Simulation summary

rhombohedral Al3As3B2P2 (R3m, #160), (11-20) plane strained biaxially by -3% by GGA-PBE -> energy relative to the unstrained cell 22.36 meV/atom, mean in-plane stress, positive in tension -6.525 GPa
vacancy-ordered double perovskite Cs2PtCl6 (Fm-3m), +0.5% uniaxial strain along [111] by SCAN -> hole mass (harmonic mean over directions) 3.523 m_e, energy relative to the unstrained cell 0.002 meV/atom, uniaxial stress, positive in tension 0.128 GPa
Zn6STe5 (Cm) by LDA (remark: doubtful: it includes the strain energy of another functional's geometry) -> formation energy -0.4 eV/atom
tetragonal F2I2PbSn (P4mm, #99) by r²SCAN -> volume 27 Å³/atom
SiGe3 (P-6m2), +2% uniaxial strain along [1-100] by GGA-PBEsol -> lowest optical phonon at the zone centre (negative if imaginary) 48.65 cm⁻¹
pre-perovskite O3PbTi (I4/m, #87), (110) plane strained biaxially by -0.75% by r²SCAN -> hole mass (harmonic mean over directions) 1.218 m_e
rhombohedral AgF2H (R-3m, #166) by GGA-PBEsol -> electron effective mass 0.55 m_e
Ga3AlAs4 (Amm2) by GGA-PBE -> hole mass (harmonic mean over directions) 0.077 m_e